Computed values

r²SCAN run on wurtzite ZnO in P6_3mc, point defect Ga_Zn, charge +1, atom: Zn with 4 O at 1.95 to 2.03 Å, 3.3 Å from the defect finished: ground-state q_Bader(Zn) = 1.28 e, change in Zn Bader charge relative to the perfect crystal = 0.01 e